Relaxed structures from a DFT study of C2H5 adsorbed on Al/Cu-terminated θ-CuAl2(101)

They can include metastable forms and reference structures, such as a clean host or a free molecule. Learned potentials proposed many of the starting structures, and made any amorphous part.

A slab (Al48C2Cu24H5), relaxed in rev-vdW-DF2 with the first 30 atoms held:
79
Lattice="12.0884 0 0 -3.0221 11.6434 0 0 0 22.5" pbc="T T F"
Al 3.979 2.763 6
Al 10.023 2.763 6
Al 0.957 6.644 6
Al 7.001 6.644 6
Al -2.065 10.525 6
Al 3.979 10.525 6
Cu 0 1.254 6.348
Cu 6.044 1.254 6.348
Cu 3.022 5.135 6.348
Cu 9.066 5.135 6.348
Cu 0 9.016 6.348
Cu 6.044 9.016 6.348
Al 0.957 3.626 6.696
Al 7.001 3.626 6.696
Al 3.979 7.507 6.696
Al 10.023 7.507 6.696
Al 0.957 11.388 6.696
Al 7.001 11.388 6.696
Al 2.065 1.235 7.896
Al 8.11 1.235 7.896
Al -0.957 5.116 7.896
Al 5.088 5.116 7.896
Al 2.065 8.997 7.896
Al 8.11 8.997 7.896
Cu 3.022 3.607 8.244
Cu 9.066 3.607 8.244
Cu 0 7.488 8.244
Cu 6.044 7.488 8.244
Cu 3.022 11.369 8.244
Cu 9.066 11.369 8.244
Al 5.066 2.077 8.592
Al 11.107 2.073 8.583
Al 2.025 5.956 8.591
Al 8.114 5.969 8.623
Al 5.066 9.838 8.591
Al -0.967 9.85 8.592
Al 0.974 3.547 9.72
Al 7.002 11.329 9.749
Al 7.009 3.558 9.761
Al 3.984 7.44 9.75
Al 10.046 7.486 9.756
Al 0.974 11.328 9.762
Cu 3.009 2.034 10.149
Cu 9.044 2.036 10.143
Cu 6.029 5.921 10.144
Cu 3.001 9.796 10.144
Cu 9.042 9.821 10.124
Cu -0.038 5.928 10.191
Al 0.981 0.484 10.491
Al 6.995 0.488 10.508
Al 4.009 4.351 10.501
Al 10.027 4.362 10.513
Al 0.944 8.25 10.521
Al 6.985 8.281 10.481
Al 11.089 1.945 11.626
Al 2.057 5.866 11.577
Al 5.038 1.987 11.657
Al 8.046 5.903 11.662
Al -1.032 9.746 11.668
Al 5.029 9.759 11.656
Cu 3.051 0.397 12.033
Cu 9.073 0.42 12.03
Cu 0.066 4.223 11.968
Cu 6.07 4.304 12.035
Cu 3.044 8.177 12.03
Cu 9.03 8.218 11.986
Al 7.696 2.503 12.344
Al 4.693 6.396 12.341
Al -1.392 6.455 12.316
Al 1.655 10.253 12.344
Al 7.702 10.294 12.343
Al 1.679 2.453 12.362
H -0.194 5.033 14.215
C -0.814 5.949 14.176
H -0.134 6.769 14.477
H 9.422 4.99 14.847
C 10.086 5.821 15.137
H 9.473 6.735 15.147
H 10.421 5.629 16.169

A slab (Al48C2Cu24H5), relaxed in rev-vdW-DF2 with the first 30 atoms held:
79
Lattice="12.0884 0 0 -3.0221 11.6434 0 0 0 22.5" pbc="T T F"
Al 3.979 2.763 6
Al 10.023 2.763 6
Al 0.957 6.644 6
Al 7.001 6.644 6
Al -2.065 10.525 6
Al 3.979 10.525 6
Cu 0 1.254 6.348
Cu 6.044 1.254 6.348
Cu 3.022 5.135 6.348
Cu 9.066 5.135 6.348
Cu 0 9.016 6.348
Cu 6.044 9.016 6.348
Al 0.957 3.626 6.696
Al 7.001 3.626 6.696
Al 3.979 7.507 6.696
Al 10.023 7.507 6.696
Al 0.957 11.388 6.696
Al 7.001 11.388 6.696
Al 2.065 1.235 7.896
Al 8.11 1.235 7.896
Al -0.957 5.116 7.896
Al 5.088 5.116 7.896
Al 2.065 8.997 7.896
Al 8.11 8.997 7.896
Cu 3.022 3.607 8.244
Cu 9.066 3.607 8.244
Cu 0 7.488 8.244
Cu 6.044 7.488 8.244
Cu 3.022 11.369 8.244
Cu 9.066 11.369 8.244
Al 5.066 2.077 8.592
Al 11.107 2.073 8.583
Al 2.025 5.956 8.591
Al 8.114 5.969 8.623
Al 5.066 9.838 8.591
Al -0.967 9.85 8.592
Al 0.974 3.547 9.719
Al 7.002 11.329 9.749
Al 7.009 3.559 9.761
Al 3.983 7.44 9.75
Al 10.046 7.486 9.756
Al 0.974 11.328 9.762
Cu 3.009 2.034 10.149
Cu 9.044 2.036 10.144
Cu 6.029 5.921 10.144
Cu 3 9.796 10.144
Cu 9.042 9.821 10.124
Cu -0.038 5.928 10.191
Al 0.981 0.484 10.491
Al 6.995 0.489 10.508
Al 4.009 4.351 10.501
Al 10.026 4.362 10.514
Al 0.944 8.25 10.521
Al 6.984 8.282 10.481
Al 11.088 1.945 11.626
Al 2.056 5.866 11.579
Al 5.038 1.988 11.658
Al 8.046 5.903 11.662
Al -1.032 9.746 11.667
Al 5.029 9.759 11.656
Cu 3.051 0.398 12.033
Cu 9.072 0.42 12.03
Cu 0.065 4.222 11.966
Cu 6.07 4.304 12.035
Cu 3.044 8.177 12.03
Cu 9.03 8.219 11.985
Al 7.696 2.504 12.344
Al 4.693 6.396 12.341
Al -1.391 6.456 12.317
Al 1.655 10.253 12.344
Al 7.701 10.295 12.343
Al 1.679 2.453 12.362
H -0.213 5.039 14.228
C -0.813 5.969 14.181
H -0.114 6.777 14.466
H 9.407 5.059 14.878
C 10.09 5.879 15.151
H 9.498 6.807 15.151
H 10.428 5.696 16.183

A slab (Al48C2Cu24H5), relaxed in rev-vdW-DF2 with the first 30 atoms held:
79
Lattice="12.0884 0 0 -3.0221 11.6434 0 0 0 22.5" pbc="T T F"
Al 3.979 2.763 6
Al 10.023 2.763 6
Al 0.957 6.644 6
Al 7.001 6.644 6
Al -2.065 10.525 6
Al 3.979 10.525 6
Cu 0 1.254 6.348
Cu 6.044 1.254 6.348
Cu 3.022 5.135 6.348
Cu 9.066 5.135 6.348
Cu 0 9.016 6.348
Cu 6.044 9.016 6.348
Al 0.957 3.626 6.696
Al 7.001 3.626 6.696
Al 3.979 7.507 6.696
Al 10.023 7.507 6.696
Al 0.957 11.388 6.696
Al 7.001 11.388 6.696
Al 2.065 1.235 7.896
Al 8.11 1.235 7.896
Al -0.957 5.116 7.896
Al 5.088 5.116 7.896
Al 2.065 8.997 7.896
Al 8.11 8.997 7.896
Cu 3.022 3.607 8.244
Cu 9.066 3.607 8.244
Cu 0 7.488 8.244
Cu 6.044 7.488 8.244
Cu 3.022 11.369 8.244
Cu 9.066 11.369 8.244
Al 5.045 2.074 8.591
Al 11.136 2.089 8.623
Al 2.054 5.968 8.591
Al 8.089 5.958 8.59
Al -0.982 9.835 8.582
Al 5.066 9.84 8.592
Al 7.005 3.558 9.748
Al 10.025 7.449 9.749
Al 0.974 11.309 9.717
Al 0.982 3.602 9.764
Al 3.995 7.449 9.758
Al 7.008 11.322 9.76
Cu 9.048 2.039 10.143
Cu -0.024 5.939 10.124
Cu 6.023 5.915 10.142
Cu 3.008 9.797 10.148
Cu 9.044 9.799 10.144
Cu 2.981 2.049 10.195
Al 0.959 0.479 10.512
Al 7.029 0.47 10.5
Al 3.966 4.369 10.523
Al 10.006 4.401 10.48
Al 0.981 8.247 10.49
Al 6.995 8.252 10.507
Al 5.077 1.983 11.577
Al -0.999 9.707 11.625
Al 11.056 2.019 11.66
Al 1.993 5.867 11.664
Al 8.052 5.88 11.654
Al 5.036 9.748 11.658
Cu 3.09 0.341 11.963
Cu 9.088 0.42 12.034
Cu -0.036 4.335 11.985
Cu 6.069 4.298 12.027
Cu 3.05 8.162 12.033
Cu 9.072 8.183 12.03
Al 1.598 2.538 12.332
Al 7.711 2.511 12.341
Al -1.363 6.414 12.342
Al 4.685 6.383 12.337
Al 7.694 10.267 12.343
Al 1.679 10.217 12.362
C 2.167 2.095 14.213
H 2.749 1.157 14.285
H 3.895 3.446 14.339
H 1.219 1.902 14.746
H 2.367 4.185 14.847
C 2.945 3.248 14.861
H 3.191 3.024 15.912

A slab (Al48C2Cu24H5), relaxed in rev-vdW-DF2 with the first 30 atoms held:
79
Lattice="12.0884 0 0 -3.0221 11.6434 0 0 0 22.5" pbc="T T F"
Al 3.979 2.763 6
Al 10.023 2.763 6
Al 0.957 6.644 6
Al 7.001 6.644 6
Al -2.065 10.525 6
Al 3.979 10.525 6
Cu 0 1.254 6.348
Cu 6.044 1.254 6.348
Cu 3.022 5.135 6.348
Cu 9.066 5.135 6.348
Cu 0 9.016 6.348
Cu 6.044 9.016 6.348
Al 0.957 3.626 6.696
Al 7.001 3.626 6.696
Al 3.979 7.507 6.696
Al 10.023 7.507 6.696
Al 0.957 11.388 6.696
Al 7.001 11.388 6.696
Al 2.065 1.235 7.896
Al 8.11 1.235 7.896
Al -0.957 5.116 7.896
Al 5.088 5.116 7.896
Al 2.065 8.997 7.896
Al 8.11 8.997 7.896
Cu 3.022 3.607 8.244
Cu 9.066 3.607 8.244
Cu 0 7.488 8.244
Cu 6.044 7.488 8.244
Cu 3.022 11.369 8.244
Cu 9.066 11.369 8.244
Al 5.077 2.088 8.592
Al 11.11 2.076 8.591
Al 2.04 5.954 8.583
Al 8.088 5.958 8.592
Al 5.047 9.837 8.591
Al -0.952 9.85 8.624
Al 0.958 3.567 9.749
Al 3.996 7.428 9.719
Al 7.018 3.566 9.762
Al 10.031 7.439 9.761
Al 7.005 11.321 9.75
Al 0.98 11.366 9.757
Cu 9.044 2.034 10.144
Cu 2.998 2.059 10.124
Cu -0.022 5.917 10.144
Cu 6.031 5.915 10.149
Cu 9.051 9.802 10.144
Cu 2.984 9.809 10.192
Al 0.94 0.52 10.481
Al 6.989 0.487 10.521
Al 4.003 4.365 10.49
Al 10.017 4.37 10.508
Al 0.96 8.243 10.514
Al 7.03 8.233 10.501
Al 2.022 5.826 11.626
Al 5.077 9.746 11.58
Al 5.012 1.984 11.666
Al 11.073 1.997 11.656
Al 8.06 5.869 11.657
Al -1.021 9.784 11.661
Cu 9.088 0.415 12.03
Cu 2.985 0.456 11.985
Cu 0.006 4.301 12.03
Cu 6.074 4.279 12.033
Cu 3.088 8.102 11.965
Cu 9.092 8.185 12.035
Al 1.658 2.533 12.343
Al 7.7 2.491 12.344
Al -1.371 6.385 12.343
Al 1.63 10.335 12.318
Al 7.715 10.277 12.341
Al 4.702 6.334 12.362
H 2.805 8.92 14.232
C 2.196 9.843 14.185
H 2.884 10.658 14.481
H 0.334 8.906 14.859
C 1.003 9.735 15.141
H 0.397 10.654 15.139
H 1.334 9.552 16.177
